Computed values

DFT-r2SCAN run on CaOs2P2 (I4/mmm, No. 139) finished: spectral position of the reflectivity minimum = 660 nm, reflectance R(λ_dip) = 31 %
r2SCAN+rVV10 run on Na(NH3)2NH2 (C2221, No. 20) finished: per-atom electron population of the occupied N(2p) states = 4.4, band center ε_2p − E_VBM of occupied N states = -4.33 eV, per-atom electron population of the occupied H(1s) states = 0.5, band center ε_1s − E_VBM of occupied H states = -6.71 eV
DFT-r2SCAN run on GdCoSi2 (Cmcm) finished: per-atom electron population of the occupied Si(3p) states = 2.8, centroid of the occupied Si 3p PDOS (E_F = 0) = -3.48 eV
r2SCAN+rVV10 shifted to the HSE06 gap run on AgInZrTe3 (P21/m) finished: calculated excess of the optical onset over the energy gap = 0.11 eV, direct-transition absorption onset at α = 10 × 10⁴ cm⁻¹ = 1.35 eV, linear absorption coefficient (direct transitions, 589 nm) = 43 per μm, maximum theoretical PV efficiency for a 0.5-micrometer-thick absorber (direct absorption only) = 2.1 %